Simulation summary

| compound | case | functional | remark | Zr-91 spin-dipolar hyperfine constant A_dip (A∥ = A_iso + 2A_dip) [MHz] |
|---|---|---|---|---|
| monoclinic ZrO2 | silicon–nitrogen complex (SiZr–NO), charge 0, spin 1/2, on the O site with 4 Zr at a mean 2.21 Å, about C1 symmetry, nucleus: Zr with 6 O at 2.03 to 2.26 Å and 1 N at 2.46 Å, 2.46 Å from the atom with the most spin | DD-PBE0 on HSE06 geometries | this charge is never the stable one; the isotropic part lacks core polarization | -2.93 |